First-principles data

| crystal | symmetry | system | method | remark | result |
|---|---|---|---|---|---|
| Cu | #225 | (7 5 -1) surface, vicinal to (110), no surface reconstruction | r2SCAN+rVV10 on rescaled PBEsol geometries | not checked against measurements | E_vac − EF 4.4 eV |
| two-atom system of uncharged Al and Hf in free space | - | lowest electronic state obtained, classical binary collision, repulsive part of the potential only, energy in the centre-of-mass frame | scalar-relativistic ωB97M-V | not checked against measurements | momentum transfer cross-section σmt at a collision energy of 100 eV 3.93 Å²; momentum transfer cross-section σmt at a collision energy of 300 eV 2.33 Å²; momentum transfer cross-section σmt at a collision energy of 1000 eV 1.18 Å²; momentum transfer cross-section σmt at a collision energy of 3000 eV 0.597 Å² |
| a-Ga-Zn-O (cation ratio Ga:Zn = 1:2) | - | O atom (bonded to 1 Ga and 3 Zn; 2.71 Å from the defect) at interstitial H (charge +1; as a hydroxyl; nearest metals Zn at 2.3 Å, Zn at 2.4 Å, Ga at 2.5 Å, Zn at 2.5 Å and Zn at 2.6 Å) | r2SCAN meta-GGA | such values missed their lab check; a learned potential made the glass | ¹⁷O quadrupole coupling constant (C_Q) 2.23 MHz; quadrupolar asymmetry 0.80 |
| Nb⁺ + NH2 + 2e⁻ product channel in the electron ionization of gas-phase Nb(NH2) | - | - | ωB97M-V//ωB97X-D3(BJ) | not checked against measurements; an atom's spin-orbit lowering may be too small | thermochemical reaction threshold ΔE(0 K) 10.42 eV |